Calculated properties

aqueous silicon nitride etch step in which water breaks the Si-N bond of the model cluster SiF3-N(SiH3)2 with the help of ethylene diamine, extra explicit waters: 3, etchant: 1 M, mechanism: associative, path: alternative to the lowest found
functional: ωB97M-V/C-PCM//B3LYP-D4
remark: this method missed its lab check; ωB97M-V's Si-N barriers are far below those from measured etch rates
Gibbs energy of activation at 25 °C taken as the largest increase from the reactants or any preceding minimum: 48.1 kJ/mol